Simulation summary

Formula & Space group & Functional & Largest atomic moment [μB] & Magnetisation [T] & Size of the spin polarisation at Fermi level [%] & Lead of parallel spins over the best other order [meV per magnetic atom] \\
\hline
Ba$_2$CoH$_5$ & I4mm & r2SCAN meta-GGA & 0.57 & 0.00 & 0.0 & -18 \\